Calculated properties

DFT (r2SCAN) run on Sc4Rh7Sn6 [Im-3m, cubic] finished: optical absorption per unit volume of a small spherical particle in water between 400 and 700 nm = 13 μm²/μm³, optical absorption per unit volume of a small spherical particle in water between 700 and 1350 nm = 3.6 μm²/μm³
DFT (r2SCAN) run on RhGaSb [F-43m, cubic] finished: optical absorption per unit volume of a small spherical particle in water between 400 and 700 nm = 19 μm²/μm³, optical absorption per unit volume of a small spherical particle in water between 700 and 1350 nm = 7.0 μm²/μm³
DFT (r2SCAN) run on Ti2Ta2NbB6 [Cmmm, orthorhombic] finished: optical absorption per unit volume of a small spherical particle in water between 400 and 700 nm = 13 μm²/μm³, optical absorption per unit volume of a small spherical particle in water between 700 and 1350 nm = 4.9 μm²/μm³
DFT (r2SCAN) run on Ca2ScPt7Ge3 [I-4m2, tetragonal] finished: optical absorption per unit volume of a small spherical particle in water between 400 and 700 nm = 16 μm²/μm³, optical absorption per unit volume of a small spherical particle in water between 700 and 1350 nm = 4.1 μm²/μm³
DFT (r2SCAN) run on Y4GeSeS2 [P2/m] finished: optical absorption per unit volume of a small spherical particle in water between 400 and 700 nm = 19 μm²/μm³, optical absorption per unit volume of a small spherical particle in water between 700 and 1350 nm = 19 μm²/μm³
DFT (r2SCAN) run on BaSrPd2In4 [Amm2, orthorhombic] finished: optical absorption per unit volume of a small spherical particle in water between 400 and 700 nm = 19 μm²/μm³, optical absorption per unit volume of a small spherical particle in water between 700 and 1350 nm = 6.6 μm²/μm³
DFT (r2SCAN) run on YRhIn2 [Cmcm, orthorhombic] finished: optical absorption per unit volume of a small spherical particle in water between 400 and 700 nm = 16 μm²/μm³, optical absorption per unit volume of a small spherical particle in water between 700 and 1350 nm = 6.6 μm²/μm³
DFT (r2SCAN) run on Lu [R-3m] finished: optical absorption per unit volume of a small spherical particle in water between 400 and 700 nm = 17 μm²/μm³, optical absorption per unit volume of a small spherical particle in water between 700 and 1350 nm = 5.5 μm²/μm³
DFT (r2SCAN) run on Zr2Rh2Al [Immm] finished: optical absorption per unit volume of a small spherical particle in water between 400 and 700 nm = 14 μm²/μm³, optical absorption per unit volume of a small spherical particle in water between 700 and 1350 nm = 5.2 μm²/μm³
DFT (r2SCAN) run on Ti2Nb2VB6 [Cmmm, orthorhombic] finished: optical absorption per unit volume of a small spherical particle in water between 400 and 700 nm = 13 μm²/μm³, optical absorption per unit volume of a small spherical particle in water between 700 and 1350 nm = 5.2 μm²/μm³
DFT (r2SCAN) run on ThCr2B6 [Immm, orthorhombic] finished: optical absorption per unit volume of a small spherical particle in water between 400 and 700 nm = 17 μm²/μm³, optical absorption per unit volume of a small spherical particle in water between 700 and 1350 nm = 4.8 μm²/μm³
DFT (r2SCAN) run on CaZn2 [Fd-3m, cubic] finished: optical absorption per unit volume of a small spherical particle in water between 400 and 700 nm = 26 μm²/μm³, optical absorption per unit volume of a small spherical particle in water between 700 and 1350 nm = 2.8 μm²/μm³
DFT (r2SCAN) run on SrCoRuAs2 [I-4m2, tetragonal] finished: optical absorption per unit volume of a small spherical particle in water between 400 and 700 nm = 19 μm²/μm³, optical absorption per unit volume of a small spherical particle in water between 700 and 1350 nm = 6.7 μm²/μm³
DFT (r2SCAN) run on HfTiRu [Imma, orthorhombic] finished: optical absorption per unit volume of a small spherical particle in water between 400 and 700 nm = 11 μm²/μm³, optical absorption per unit volume of a small spherical particle in water between 700 and 1350 nm = 3.7 μm²/μm³
DFT (r2SCAN) run on Cu5Zn [P-62m, hexagonal] finished: optical absorption per unit volume of a small spherical particle in water between 400 and 700 nm = 22 μm²/μm³, optical absorption per unit volume of a small spherical particle in water between 700 and 1350 nm = 2.4 μm²/μm³
DFT (r2SCAN) run on PdSbAs [P2_13, cubic] finished: optical absorption per unit volume of a small spherical particle in water between 400 and 700 nm = 9.0 μm²/μm³, optical absorption per unit volume of a small spherical particle in water between 700 and 1350 nm = 2.8 μm²/μm³
DFT (r2SCAN) run on YNi2Si2 [I4/mmm, tetragonal] finished: optical absorption per unit volume of a small spherical particle in water between 400 and 700 nm = 22 μm²/μm³, optical absorption per unit volume of a small spherical particle in water between 700 and 1350 nm = 7.2 μm²/μm³
DFT (r2SCAN) run on HfCo4Al8 [I4/mmm, tetragonal] finished: optical absorption per unit volume of a small spherical particle in water between 400 and 700 nm = 16 μm²/μm³, optical absorption per unit volume of a small spherical particle in water between 700 and 1350 nm = 6.5 μm²/μm³
DFT (r2SCAN) run on Sc2RuAg [P4/mmm, tetragonal] finished: optical absorption per unit volume of a small spherical particle in water between 400 and 700 nm = 19 μm²/μm³, optical absorption per unit volume of a small spherical particle in water between 700 and 1350 nm = 5.7 μm²/μm³
DFT (r2SCAN) run on MgHfB4 [P6/mmm] finished: optical absorption per unit volume of a small spherical particle in water between 400 and 700 nm = 16 μm²/μm³, optical absorption per unit volume of a small spherical particle in water between 700 and 1350 nm = 10 μm²/μm³
DFT (r2SCAN) run on ScIrCuSi2 [I-4m2, tetragonal] finished: optical absorption per unit volume of a small spherical particle in water between 400 and 700 nm = 20 μm²/μm³, optical absorption per unit volume of a small spherical particle in water between 700 and 1350 nm = 5.9 μm²/μm³
r2SCAN+rVV10 run on Y5ZnTe4 [I4/m, tetragonal] finished: optical absorption per unit volume of a small spherical particle in water between 400 and 700 nm = 19 μm²/μm³, optical absorption per unit volume of a small spherical particle in water between 700 and 1350 nm = 10 μm²/μm³
DFT (r2SCAN) run on Li2AuSb [F-43m] finished: optical absorption per unit volume of a small spherical particle in water between 400 and 700 nm = 11 μm²/μm³, optical absorption per unit volume of a small spherical particle in water between 700 and 1350 nm = 5.2 μm²/μm³
DFT (r2SCAN) run on Zr8Ta [I4/mmm, tetragonal] finished: optical absorption per unit volume of a small spherical particle in water between 400 and 700 nm = 16 μm²/μm³, optical absorption per unit volume of a small spherical particle in water between 700 and 1350 nm = 4.8 μm²/μm³